DFT results

the reaction Mo((CH3)3CN)2(N(CH3)2)2* → Mo(CH3C(CH2)(CH3)N)((CH3)3CN)(N(CH3)2)2* + H* on Mo(110) precovered with 3.4 N(CH3)2 per nm², 1.75 nm² cell / RPBE//rev-vdW-DF2 (remark: the layer rearranges into a higher form than its reference, and a lower one may exist; it binds differently on the clean surface) / change in transition-state energy from the clean surface, with both energies relative to the gas: 6.16 eV
reaction Ru(EtCp)2* → Ru(EtCp)* + (EtCp)* on Ru(0001) precovered with 7.5 O per nm², surface cell area 1.59 nm² / RPBE//rev-vdW-DF2 (remark: the clean surface's value is doubtful; DFT didn't follow the whole path) / change in transition-state energy from the clean surface, with both energies relative to the gas: -0.10 eV